DFT results

At the rev-vdW-DF2 level, the decomposition of adsorbed SiClI₂ to adsorbed SiI₂ and adsorbed Cl on the silicon-terminated (10-11) face of hexagonal MoSi₂ (remark: the surface itself rearranges) shows a transition-state Cl–Si bond length for the bond being broken of 2.77 Å, an abs(ν_imag) at the TS, rigid slab of 103 1/cm, a total net Bader charge of the adsorbed species in the TS geometry of -0.62 e and a ZPE(TS) − ZPE(reactant state) of -0.02 eV.

At the rev-vdW-DF2 level, dissociation of adsorbed SiClI₂ into SiI₂* and Cl* on Si-terminated TaSi₂(10-12) shows a transition-state Cl–Si bond length for the bond being broken of 2.75 Å, an abs(ν_imag) at the TS, rigid slab of 100 1/cm, a total net Bader charge of the adsorbed species in the TS geometry of -0.76 e and a ZPE(TS) − ZPE(reactant state) of -0.02 eV.

According to rev-vdW-DF2, Cl abstraction from adsorbed cyclo[CH(SiCl₂)CHCHCHCH] giving adsorbed cyclo[CH(SiCl)CHCHCHCH] and adsorbed Cl on Si-terminated C54-TiSi₂(111) has a transition-state Cl–Si bond length for the bond being broken of 2.84 Å, an abs(ν_imag) at the TS, rigid slab of 25 1/cm, a total net Bader charge of the adsorbed species in the TS geometry of -0.74 e and a ZPE(TS) − ZPE(reactant state) of -0.02 eV.